Calculated properties

| crystal | symmetry | method | DMFT refractive index n in the long-wavelength limit | experimental value |
|---|---|---|---|---|
| MnSiO₃ | C2/c | PBEsol+DMFT at 600 K with no U on the anions, paramagnetic, at long wavelengths | 1.76 | MnSiO3 (rhodonite, P-1): refractive index 1.733 (at 589 nm) |